{"formula": "a free-standing (0001) film of 6 cation layers cut from wurtzite (P63mc) ZnO", "case": "2×2 cell, with 2 × (F⁻ added on the positive face and H⁺ added on the negative face) per 36 Å² cell", "xc": "one-shot HSE06 on r2SCAN+rVV10 orbitals and geometries", "remark": "not checked against measurements", "surface energy (mean of both faces, relative to the crystal and free HF at 0 K) [J/m²]": 0.27, "energy relative to the bulk wurtzite (P63mc) phase and free HF at 0 K [meV per cation]": 50.4}
{"formula": "Ti", "sg": "No. 194", "case": "(0001) face, unreconstructed surface", "measured": "Ti (phase not stated): mean surface energy 1.7 J/m² (high temperature, printed temperature unit doubtful)", "xc": "PBEsol", "remark": "not checked against measurements", "surface energy [J/m²]": 2.17}
{"formula": "8-cation-layer free-standing (100) slab of NaCl-type MgO (Fm-3m)", "case": "clean film held at +2% biaxial lattice strain", "xc": "one-shot HSE06 on r2SCAN+rVV10 orbitals and geometries", "remark": "not checked against measurements", "surface energy (mean of both faces, relative to the equally strained crystal) [J/m²]": 1.08, "energy relative to the bulk rock salt (Fm-3m) phase without strain [meV per cation]": 164.1, "energy of the equally strained crystal that it was cut from relative to the bulk rock salt (Fm-3m) phase without strain [meV per cation]": 10.3}
{"formula": "a free-standing (010) film of 6 cation layers cut from monoclinic (P21/c) HfO2", "case": "with 2 × (O added as a peroxide) on each face per 26 Å² cell", "xc": "HSE06 on r2SCAN+rVV10 geometries", "remark": "not checked against measurements", "surface energy (mean of both faces, relative to the crystal and free O2 at 0 K) [J/m²]": 1.74, "energy relative to the bulk monoclinic (P21/c) phase and free O2 at 0 K [meV per cation]": 477.4, "energy change from the bare film (per O added as a peroxide, taking up O2, negative if favorable) [eV]": 0.256, "magnitude of the difference between its faces' vacuum levels [eV]": 0.01, "change in ionisation energy from the bare film (from the bulk band edge, mean of both faces) [eV]": -0.07}
{"formula": "free-standing (-101) slab of monoclinic (P21/c) ZrO₂ with 8 cation layers", "case": "1 H₂O adsorbed on each surface per 35 Å² cell", "xc": "PBEsol on r2SCAN+rVV10 geometries", "remark": "the same calculation in r2SCAN+rVV10 missed its lab check", "surface energy (mean of both faces, relative to the crystal and free H2O at 0 K) [J/m²]": 0.64, "energy change from the bare film (per H2O taken up, negative if favorable) [eV]": -1.547}
{"formula": "substrate-free Hf₀.₅Zr₀.₅O₂ film with a thickness of 8 cation layers, cut parallel to the (011) plane of the polar Pca21 crystal", "case": "[001] polar axis, Hf and Zr on alternating atomic planes, coverage per 37 Å² of 1 OH⁻ (positive face) and 1 H⁺ (negative face)", "xc": "r2SCAN on r2SCAN+rVV10 geometries", "remark": "not checked against measurements", "surface energy (mean of both faces, relative to the crystal and free H2O at 0 K) [J/m²]": 1.17, "energy relative to the bulk monoclinic (P21/c) phase and free H2O at 0 K [meV per cation]": 397.9, "energy of the crystal that it was cut from relative to the bulk monoclinic (P21/c) phase [meV per cation]": 54.6}
{"formula": "substrate-free ultrathin film of anatase-type TiO₂ (parent space group I41/amd, (101) orientation, 4 cation layers)", "case": "(2×1) cell, 1 H₂O(ads)/39 Å² on each side", "xc": "r2SCAN on r2SCAN+rVV10 geometries", "remark": "the same calculation in r2SCAN+rVV10 missed its lab check", "surface energy (mean of both faces, relative to the crystal and free H2O at 0 K) [J/m²]": 0.29, "energy change from the bare film (per H2O taken up, negative if favorable) [eV]": -0.907}
{"formula": "Ni₂Al₃", "sg": "No. 164", "case": "(11-21) face, outer planes as cut: Ni/Al/Ni/Al at depths of 0.0/0.3/0.5/0.9 Å, axes: 4.0 × 4.0 × 4.9 Å", "xc": "optB88-vdW//rev-vdW-DF2", "remark": "not checked against measurements", "surface energy (at mid-range chemical potentials) [J/m²]": 2.37}